MgZnO2 [Pm, No. 6], [001]–[010] shear strain: +0.75% | PBEsol (remark: doubtful) | direction-averaged hole mass mh (harmonic mean): 0.776 m_e
KLaSn2O6 [P4/mmm, No. 123], biaxially strained by +1% in the (110) plane | PBE (remark: doubtful) | direction-averaged hole mass mh (harmonic mean): 2.047 m_e
Y4AsO4Cl [P2/m, No. 10], uniaxial [010] strain of -0.5% | PBE (remark: doubtful) | direction-averaged hole mass mh (harmonic mean): 0.684 m_e
Ca2ScVO6 [I4/m, No. 87], biaxially strained by -1% in the (001) plane | PBE (remark: doubtful) | direction-averaged hole mass mh (harmonic mean): 0.735 m_e